{"formula": "CoNiCu2", "sg": "R-3m", "case": "(11-20) surface, 7.4 Å film", "xc": "PBEsol", "average nearest-neighbor distance [Å]": 2.381, "slab thickness d between the centres of the outermost atoms [Å]": 6.138, "shortest interatomic distance [Å]": 2.289}
{"formula": "Mn4RhCo3", "sg": "I4/mmm", "case": "(100) surface, 6.1 Å film", "xc": "r2SCAN", "average nearest-neighbor distance [Å]": 2.485, "slab thickness d between the centres of the outermost atoms [Å]": 4.282, "shortest interatomic distance [Å]": 2.456}
{"formula": "In2GaAlS6", "sg": "C2/c", "case": "(110) surface, 8.3 Å film", "xc": "HSE06", "average nearest-neighbor distance [Å]": 2.287, "slab thickness d between the centres of the outermost atoms [Å]": 7.564, "shortest interatomic distance [Å]": 2.191}
{"formula": "PtSi (101)", "sg": "I4/mcm", "case": "8.0 Å film", "xc": "r2SCAN", "average nearest-neighbor distance [Å]": 2.365, "slab thickness d between the centres of the outermost atoms [Å]": 7.205, "shortest interatomic distance [Å]": 2.324}
{"formula": "Sr2Ca2Mg (110)", "sg": "I4/mmm", "case": "14.7 Å film", "xc": "r2SCAN", "average nearest-neighbor distance [Å]": 3.638, "slab thickness d between the centres of the outermost atoms [Å]": 12.01, "shortest interatomic distance [Å]": 3.487}
{"formula": "HfNiGe2 (100)", "sg": "P4/nmm", "case": "7.6 Å film", "xc": "PBEsol", "average nearest-neighbor distance [Å]": 2.486, "slab thickness d between the centres of the outermost atoms [Å]": 6.059, "shortest interatomic distance [Å]": 2.295}
{"formula": "Sr3InO (11-20)", "sg": "P63/mmc", "case": "10.9 Å film", "xc": "r2SCAN", "average nearest-neighbor distance [Å]": 2.735, "slab thickness d between the centres of the outermost atoms [Å]": 10.76, "shortest interatomic distance [Å]": 2.503}
{"formula": "HfZrPtSe6", "sg": "Cm", "case": "2D slab, 2 layers", "xc": "r²SCAN+rVV10", "average nearest-neighbor distance [Å]": 2.577, "geometric thickness (center to center of the outermost atoms) [Å]": 9.454, "average spacing between neighboring layers [Å]": 6.205}